PbZrO₃ in Amm2
functional: GGA-PBEsol
longest Zr bond length in the first coordination shell: 2.205 angstrom

ordered Hf₀.₅Zr₀.₅O₂ in Cmmm
functional: GGA-PBE
longest Zr bond length in the first coordination shell: 2.122 angstrom

ZrV₃O₈ in C2/m, uniaxial strain ε = -3% along [010]
functional: GGA-PBEsol
longest Zr bond length in the first coordination shell: 2.071 angstrom
average strain perpendicular to the loading direction: 1.058 %

Zr₃GeO₈ in Pmmm, uniaxial strain ε = +3% along [010]
functional: r²SCAN
longest Zr bond length in the first coordination shell: 2.177 angstrom
average strain perpendicular to the loading direction: -0.439 %